[PBEsol] Ti2Ni3Si4 (P21/c): density of states within about 0.4 eV of the Fermi energy = 0.469 states/eV per atom
[PBEsol] CoPtF6 (R-3), (10-10) surface, 5.8 Å film: largest on-site spin moment = 2.801 μ_B